With r2SCAN meta-GGA, we obtain for an In atom (bonded to 5 O; 3.68 Å from the defect) at an O vacancy holding one H (charge +1; as H on metal; the missing O was bonded to 4 Zn; nearest metals Zn at 1.9 Å, Zn at 2.0 Å, Zn at 2.1 Å, Zn at 3.1 Å and Zn at 3.1 Å) in amorphous In-Zn oxide (In:Zn = 1:5) (remark: not checked against measurements; a learned potential made the glass; without the cell's charged background, about 0.2 eV higher per unit of positive charge; with the core hole its sign may differ) an initial-state In 1s binding energy relative to the average for indium in the defect-free film of 0.12 eV and an initial-state In 1s core-level binding energy shift relative to the same atom in the defect-free structure of -0.14 eV.
With HSE06-D3(BJ)//r2SCAN+rVV10, we obtain for the etch step *GaCl + HCl(g) → *GaCl-Cl + H (on 1 As), where Cl is shared with Ga (HCl splitting its H-Cl bond; once the site has reacted with 1 HCl) on bare (110) surface of GaAs (1.35 nm² cell) (remark: not checked against measurements) a ΔE_ads prior to reaction (< 0 when bound) of -0.75 eV and an E(product) − E(separated reactants) of -0.22 eV.
Calculations on a surface Ga atom (bonded to 3 O, and to Cl of the adsorbate; 0.1 Å above the adsorbate-free surface's top heavy atom; Ga-O 1.81 to 1.91 Å, Ga-adsorbate Cl 2.22 Å) beside reacted ZrCl4 (split into Cl3Zr (on Ga and O) and Cl (on Ga)) on bare β-Ga2O3(010) (coverage 0.73 per nm²) with HSE06 ΔSCF on r2SCAN+rVV10 geometries (remark: its lab check passed, but had no case like this; the surface is metastable, as it has a lower form; other products may be lower) yield an EB(Ga 2p3/2) − EB(substrate Ga 2p3/2) of 0.67 eV.
With B3LYP-D4/C-PCM, we obtain for F⁻-mediated splitting of SiH2(GeH3)-GeH3 (SiGe model cluster) at its Si–Ge bond under aqueous conditions (1 further explicit water, etchant at 1 mol/L, associative path) (remark: this method missed its lab check; with so few waters the barrier may be far off; ωB97M-V's barriers for Ge and SiGe are far above those from measured etch rates) a Gibbs free energy increase at 25 °C between the two points that define the ωB97M-V barrier of 63.0 kJ/mol.
With RPBE, we obtain for Ni/Rh(111) (single adatom, B step, triangular microfacet) an E(step foot) − E(terrace) of -0.634 eV.
With HISS, we obtain for a Zn_Si-Zn_Si pair in elemental silicon-I (net spin 1 μB at charge -1 and 0 μB at charge -2) (remark: such values missed their lab check) a vertical PL energy, conduction band electron captured by the defect at q = -1 of 0.69 eV, a vertical optical ionization energy, electron to the conduction band, initial charge state -2 of 0.82 eV, an Eem^vert (h⁺ capture, initial q = -2) of 0.60 eV and a Franck-Condon photoionization energy for hole release from charge -1 of 0.73 eV.
Calculations on a surface N atom (bonded to Al, and to Ti of the adsorbate; accepting an H bond from N; 0.1 Å below the adsorbate-free surface's top heavy atom) beside the adsorbed product of the step N-H* + TiCl4 → N-TiCl3* + HCl on AlN(10-10), with one NH2 on each top Al and one H on each top N (coverage 1.08 per nm²) with r2SCAN ΔSCF on r2SCAN+rVV10 geometries (remark: its lab check passed, but had no case like this; the product may have lower forms) yield a N 1s binding energy (referenced to the vacuum level of the adsorbate-free surface, calibrated to one measured line) of 399.24 eV, an EB(N 1s) − EB(substrate N 1s) of -1.63 eV, a N 1s CLS in the initial-state approximation, relative to the substrate peak of -1.36 eV and a final-state relaxation term in BE(N 1s) − BE(substrate N 1s) of -0.27 eV.
Calculations on the reaction SiH3(NSi2H6) → SiH3* + NSi2H6* (dissociative adsorption) on clean monoclinic HfO2(-111) (1.31 nm² cell) with r2SCAN+rVV10 yield a calculated energy gap of the unreacted thin slab including surface states of 4.52 eV, a calculated band gap of the thin slab at the transition state (surface states included) of 3.64 eV and a calculated band gap of the thin slab with adsorbed products (surface states included) of 4.09 eV.
Calculations on a bilayer of BiTeBr (Te-Bi-Br from the bottom) on BiTeBr (Br-Bi-Te from the bottom) in AcB CaB stacking (sites lettered from the bottom, anions in capitals) with rev-vdW-DF2 (remark: not checked against measurements) yield a valence band maximum with respect to the top-surface vacuum level of -6.284 eV.
With r2SCAN on HSE06 geometries, we obtain for a N_O-H_i pair in hexagonal lanthanum sesquioxide (charge -1, spin 1/2, on the O site with 6 La at a mean 2.73 Å, about C3v symmetry, nucleus: La with 7 O at 2.30 to 2.78 Å, 4.6 Å from the atom with the most spin, mean of 3 alike) (remark: this charge is never the stable one) a Voronoi spin population of the atom of 0.007 electrons.
With r2SCAN meta-GGA, we obtain for a Zn atom (bonded to 3 O; to 4 O without the defect; 2.77 Å from the defect) at an O vacancy (charge +2; the missing O was bonded to 1 Ga and 2 Zn; nearest metals Zn at 2.0 Å, Ga at 2.4 Å, Zn at 2.7 Å, Zn at 2.8 Å and Ga at 3.3 Å) in amorphous mixed oxide of indium, gallium and zinc in the atomic proportions 2:1:3 (remark: such values missed their lab check; a learned potential made the glass; includes a lasting rearrangement of the glass) a QCC C_Q for Zn-67 of 46.8 MHz and a quadrupolar asymmetry of 0.55.
With r2SCAN meta-GGA, we obtain for an O atom (bonded to 4 In; 3.57 Å from the defect) at an O vacancy (charge 0; the missing O was bonded to 4 In; nearest metals In at 2.0 Å, In at 2.1 Å, In at 2.3 Å, In at 2.8 Å and In at 3.4 Å) in amorphous In2O3 (remark: not checked against measurements; a learned potential made the glass; the structure isn't a minimum in HSE06; it may ionize in a larger cell; with the core hole its sign may differ) an initial-state O 1s binding energy relative to the average for oxygen in the defect-free film of 0.21 eV and an initial-state O 1s core-level binding energy shift relative to the same atom in the defect-free structure of 0.13 eV.
Calculations on an interstitial C defect in the near-interface region of a SiO2/4H-SiC(1-100) stack (1.0 Å into the amorphous SiO2 from interface 2, bonded to 1 C + 3 Si at charge +2, bonded to 1 C + 2 Si at charge -2, Fermi level at the VBM of 4H-SiC, against graphite) with r2SCAN meta-GGA (remark: one site in one model; includes a wider rearrangement of the stack; the defect moves or rebonds away from this site; not converged with the cell's size; not checked against measurements) yield a ΔHf (q = 0) of 1.09 eV.
Calculations on a C atom (bonded to 3 H and C; one of 2 alike) of intact adsorbed Ru(EtCp)2 on unpassivated germanium (100) in the p(2×2) tilted-dimer structure (coverage 0.78 per nm²) with HSE06 ΔSCF on r2SCAN+rVV10 geometries (remark: not checked against measurements; partly dissociated, with a bond stretched by over 18%) yield a core-level C 1s binding-energy shift (relative to C bonded to 3 H and C in gaseous Ru(EtCp)2) of -0.34 eV.
With rev-vdW-DF2, we obtain for the band of the skeletal bend at CH bonded to two C and Ru (mixed with the bend of CH bonded to two C and Ru; skeletal bend at Ru bonded to five C and two O; one mode per cell) at the reacting site before the step O-H* + O-Ru(EtCp)* → (O)2Ru* + EtCpH (earlier: Ru(EtCp)(dmpd) binds at O-H and loses dmpd as Hdmpd; dmpd = 2,4-dimethylpentadienyl) on a-SiO2 (4.1 OH/nm²) (1.5 nm² cell) (remark: such values missed their lab check in r2SCAN+rVV10; one small patch, and a learned potential made the glass) a wave number (harmonic) of 804 cm-1.
Calculations on a Zn atom (bonded to 4 O at 1.98 to 2.01 Å) in amorphous mixed oxide of indium, gallium and zinc in the atomic proportions 1:3:2 (defect-free, quenched sample 8) with r2SCAN meta-GGA (remark: such values missed their lab check; a learned potential made the glass) yield a QCC C_Q for Zn-67 of -12.7 MHz and a quadrupolar asymmetry of 0.57.